Computed values

We ran HSE06 on r2SCAN geometries on an O atom (bonded to 1 In and 3 Zn at 2.00 to 2.08 Å) in a-In–Ga–Zn–O with cation ratio In:Ga:Zn = 1:1:2 (non-defective cell, melt-quench realization 4) (remark: such values missed their lab check; a learned potential made the glass) and found that its ¹⁷O C_Q is -1.22 MHz.
When an O atom (bonded to 3 In; 2.70 Å from the defect) at an O vacancy (charge +2; the missing O was bonded to 2 In and 1 Ga; nearest metals In at 2.5 Å, Ga at 3.0 Å, In at 3.0 Å, Zn at 3.1 Å and In at 3.3 Å) in low-density amorphous InGaZnO4 (5.53 g/cm³) is calculated with HSE06 on r2SCAN geometries (remark: such values missed their lab check; a learned potential made the glass), the ¹⁷O C_Q is 6.41 MHz.